DFT results

supported cluster of 2 tantalum atoms on bare β-Si3N4(0001), putative global minimum, unreacted with the surface by HSE06+D3(BJ)//r²SCAN+rVV10 (remark: the same calculation in r2SCAN+rVV10 missed its lab check; the surface is metastable, as it has a lower form; the flat form isn't level) -> binding energy per atom against free atoms (positive if bound) 7.66 eV
gallium nitride (GaN) (No. 186), ordered alloy formed by replacing 1 out of every 8 Ga atoms with B, wurtzite, charge-neutral Ga7BN8 supercell, space group P3m1, uniaxial tension along [0001], other stress components relaxed by DFT (r2SCAN) (remark: not checked against measurements; earlier instabilities weren't tested) -> ideal tensile strength (first peak of the true stress) 26.0 GPa, engineering tensile strain at the peak stress 8.1 %, change in the ideal tensile strength from the pure host's -24.8 %
initially bare TiN(100), after adding 8.4 Cl per nm², one impact of a neutral 50 eV Ar atom, θ = 0°, impact point 0.1 Å from the topmost atom, Cl, trajectory 0.10 Å from Cl sitting 2.2 Å above the top and 0.10 Å from top-level Ti, T = 0 K by r²SCAN+rVV10 on r²SCAN geometries (remark: not checked against measurements; an atom too slow to escape was removed all the same; one trajectory, not a mean) -> lasting energy change (of the relaxed slab and whatever left it, at rest, over the untouched slab and the free projectile) 3.07 eV
initially bare Al(111), then modified (added O: 1.2 per nm²), recoil ejection of Al from the surface, kick along the outward normal to the Al atom, which has 9 Al-Al and 1 Al-O bonds to the surface and lies 0.76 Å below the highest atom, 0.83 nm² cell at 0 K, one trajectory after a recoil of 5.224 eV by r²SCAN molecular dynamics -> gain in potential energy (at 8.76 fs) 0.34 eV, gain in potential energy (at 18.08 fs) 0.65 eV, gain in potential energy (at 26.19 fs) 1.11 eV, gain in potential energy (at 36.62 fs) 1.79 eV, gain in potential energy (at 48.27 fs) 2.46 eV, gain in potential energy (at 59.4 fs) 3.05 eV
the reaction CHN(CH)CH2CH2N* → CHN(CH)CH2CHN* + H* on Co/Si-terminated CoSi2(110) by RPBE//rev-vdW-DF2 (remark: not checked against measurements) -> reaction energy (each species adsorbed separately) 1.10 eV
monoclinic HfO2(001) after fluorination, with 7.6 F atoms/nm² in bridge sites, surface Hf atom (bonded to 4 O and 2 F, and to Cl of the adsorbate; 1.1 Å below the adsorbate-free surface's top heavy atom) beside intact adsorbed TiCl4, surface concentration Γ = 0.95 nm⁻² by r²SCAN on r²SCAN+rVV10 geometries (remark: one of several forms of this termination; the surface is metastable, as it has a lower form) -> Bader charge of Hf (ground state) 2.67 e, Bader charge of Hf (with the core hole, counting its charge) 2.81 e
monoclinic ZrO2 (P21/c), Cl on O's site next to interstitial H, charge +1, spin 1/2, on the O site with 3 Zr at a mean 2.09 Å, about C1 symmetry, nucleus: H with 1 O at 0.97 Å and 1 Zr at 2.39 Å, part of the defect, 2.7 Å from the atom with the most spin by hybrid DFT (HSE06) (remark: this charge is never the stable one) -> isotropic ¹H hyperfine coupling a 3.30 MHz, axial ¹H hyperfine coupling b (A∥ = a + 2b) 2.97 MHz, net spin on the atom (in its Voronoi cell) 0.038 electrons, net s spin on the atom (in its PAW sphere) 0.001 electrons, net p spin on the atom (in its PAW sphere) 0.001 electrons
amorphous In-Zn-O with In:Zn = 2:1, O atom (neighbours In at 2.07 Å (which has 5 O), In at 2.21 Å (5 O), In at 2.26 Å (6 O), In at 2.28 Å (6 O); 2.63 Å from the defect) at interstitial H (charge -1; as H on metal; nearest metals In at 1.8 Å, In at 1.9 Å, Zn at 2.9 Å, In at 3.0 Å and In at 3.2 Å) by HSE06 ΔSCF on r²SCAN geometries (remark: not checked against measurements; a learned potential made the glass; usually not the lowest form at this charge; without the cell's charged background, about 0.2 eV higher per unit of positive charge) -> core-level O 1s binding-energy shift (relative to its element's mean in the defect-free film) -0.16 eV
gaseous Mg(OH)(hfac)⁺, doublet, cation of: (hexafluoroacetylacetonato)(hydroxo)magnesium by ωB97X-D3(BJ) -> zero-point energy 2.164 eV
zinc-blende gallium phosphide, pair made of O on the P site and a Ga vacancy, charge -2, C3v symmetry, local vibrational mode: the highest of 2, 2-fold degenerate by RPBE at r²SCAN's lattice (remark: the cell may be too small) -> harmonic wavenumber (64-site cell, one k-point) 426 cm-1
BaTiO3–CaTiO3 perovskite superlattice with (111) orientation, 1/1 superlattice, fully relaxed, space group R3, pseudocubic axes with a ≤ b ≤ c by DFT-PBEsol (remark: the same calculation in r2SCAN+rVV10 missed its lab check; the cell is polar, so this may be a frozen ferroelectric's response) -> soft-mode frequency along a 117 cm-1, soft-mode frequency along b 117 cm-1, soft-mode frequency along c 117 cm-1, soft-mode share of the ionic permittivity along a 0.11, soft-mode share of the ionic permittivity along b 0.11, soft-mode share of the ionic permittivity along c 0.11
initially bare tetragonal SrTiO3(001), TiO2-ended, after replacing 5.0 O per nm² by S, reaction O(surface) + 1/2 S2(g) → S(surface) + 1/2 O2(g), 1.21 nm² slab cell by r²SCAN+rVV10 (remark: not checked against measurements; a rebuilt layer, which a real surface needn't reach) -> mean reaction energy (from zero up to this coverage) 1.68 eV